First-principles data

Q: What does PBE give for KLiTa2O6 (R3) (at 1.5 GPa) (remark: doubtful)?
A: The lattice constant a is 5.601 Å, the lattice constant c is 14.00 Å, the density is 6.600 g/cm³, the shortest distance from O to its first shell of neighbours is 1.901 Å, the longest distance from O to its first shell of neighbours is 2.112 Å and the change in volume is -1.026 %.

Q: What does PBEsol give for CrTiHfN3 (P3m1) (under uniaxial strain of -2.4% in the [0001] direction)?
A: The lattice constant a is 3.085 Å, the lattice constant c is 6.977 Å, the density is 9.248 g/cm³, the mean distance to the nearest neighbour is 2.103 Å, the shortest distance from Cr to its first shell of neighbours is 2.044 Å and the longest distance from Cr to its first shell of neighbours is 2.096 Å.

Q: What does PBE give for SnSi3C4 (P3m1) ((0001)-plane biaxial strain: +0.75%)?
A: The lattice constant a is 3.241 Å, the lattice constant c is 10.60 Å, the density is 4.325 g/cm³, the mean distance to the nearest neighbour is 1.921 Å, the shortest distance from Si to its first shell of neighbours is 1.862 Å and the longest distance from Si to its first shell of neighbours is 1.969 Å.

Task: estimate the PBE+D3(BJ) result for Mo2S2SeTe (P3m1) ((0001)-plane biaxial strain: -1.5%).
Answer: lattice constant a 3.215 Å, lattice constant c 12.65 Å, density 6.785 g/cm³, mean distance to the nearest neighbour 2.470 Å, shortest distance from Mo to its first shell of neighbours 2.393 Å and longest distance from Mo to its first shell of neighbours 2.703 Å